Computed values

RPBE//rev-vdW-DF2 run on surface reaction O3_ads → O2_ads + O_ads on Rh(111) with 4.0 × 10¹⁴ cm⁻² of preadsorbed Cl, slab cell with a surface area of 1.01 nm² (remark: a stray imaginary mode, so a lower structure may lie near; no saddle was found on the path) finished: energy of the highest point on the proposed reaction path with respect to the isolated adsorbed products = 2.27 eV, peak energy of the proposed reaction pathway with respect to the gaseous reactant = -1.31 eV
r²SCAN+rVV10//rev-vdW-DF2 run on dissociation of adsorbed H2 into 2 H adatoms on Ir(111) at an acetylacetonate coverage of 3.1 nm⁻², 1.61 nm² cell, acac: acetylacetonate (remark: the same calculation in rev-vdW-DF2 missed its lab check on clean surfaces' barriers; the layer rearranges into a lower form than its reference; the layer has a lower arrangement that the search missed; the search may have missed a lower arrangement of the layer; no saddle, as the path falls straight to the products; the top lies below the separated reactants or products) finished: energy of the highest point on the proposed reaction path with respect to the isolated adsorbed products = 0.57 eV
rev-vdW-DF2 run on surface reaction Si2H6* → SiH3SiH2* + H* on the silicon-terminated (111) face of C54-phase TiSi2 at an initial CH3CH(CH3)O coverage of 4.4 per nm², slab cell with a surface area of 1.36 nm² (remark: this method missed its lab check on clean surfaces' barriers; the surface itself rearranges; the layer rearranges into a higher form than its reference, and a lower one may exist; an adsorbed state may be short-lived; the layer has a lower arrangement that the search missed; counts from the reactant's rearranged layer; the top may be too high, as its layer is in a higher form than the reactant's; the search may have missed a lower arrangement of the layer; the barrier may be far too high, as the top wasn't joined to the reactant; no saddle, as the path falls straight to the products; further bonds break past the saddle) finished: energy of the highest point on the proposed reaction path with respect to the isolated adsorbed products = 0.56 eV
rev-vdW-DF2 run on MoBr4* → MoBr3* + Br* on Mo(110) precovered with 5.3 Br/nm², slab cell with a surface area of 1.12 nm² (remark: this method missed its lab check on clean surfaces' barriers; the layer rearranges into a higher form than its reference, and a lower one may exist; the barrier may be too high, as the path starts above the reactants' lowest state; no saddle, and the path may rise further) finished: energy of the highest point on the proposed reaction path with respect to the isolated adsorbed products = 1.12 eV
r²SCAN+rVV10//rev-vdW-DF2 run on O3* → O2* + O* on EtCp-precovered Ru(0001) (1.3 EtCp/nm²), slab cell with a surface area of 1.59 nm² (remark: the same calculation in rev-vdW-DF2 missed its lab check on clean surfaces' barriers; an adsorbed state may be short-lived; only a state on top of the layer, and a chemisorbed one may have been missed; no saddle, as the path falls straight to the products; a reactant or product has no intact minimum; further bonds break past the saddle) finished: energy of the highest point on the proposed reaction path with respect to the isolated adsorbed products = 1.16 eV
rev-vdW-DF2 run on reaction O2* → 2 O* on Al-terminated RuAl(100) precovered with 16.7 O per nm², slab cell with a surface area of 1.07 nm² (remark: this method missed its lab check on clean surfaces' barriers; the surface itself rearranges; the layer rearranges into a lower form than its reference; the layer has a lower arrangement that the search missed; the barrier may be too high, as the path starts above the reactants' lowest state; counts from the reactant's rearranged layer; the top may be too high, as its layer is in a higher form than the reactant's; no saddle was found on the path) finished: energy of the highest point on the proposed reaction path with respect to the isolated adsorbed products = 8.27 eV
RPBE//rev-vdW-DF2 run on reaction Si2H6* → SiH3SiH2* + H* on Ni/Si-terminated NiSi(111) precovered with 1.9 acac per nm², 1.54 nm² cell, acac: acetylacetonate (remark: getting through the layer probably has a higher barrier; no saddle, as the path falls straight to the products) finished: energy of the highest point on the proposed reaction path with respect to the isolated adsorbed products = 1.29 eV, peak energy of the proposed reaction pathway with respect to the gaseous reactant = 0.70 eV
r²SCAN+rVV10//rev-vdW-DF2 run on the reaction NiCl* → Ni* + Cl* on Al/Ni-terminated NiAl(110) precovered with 7.5 AlCl per nm², 0.94 nm² cell (remark: the same calculation in rev-vdW-DF2 missed its lab check on clean surfaces' barriers; the layer rearranges into a higher form than its reference, and a lower one may exist; an adsorbed state may be short-lived; the barrier may be far too high, as the top wasn't joined to the reactant; no saddle, as the path falls straight to the products) finished: energy of the highest point on the proposed reaction path with respect to the isolated adsorbed products = 1.51 eV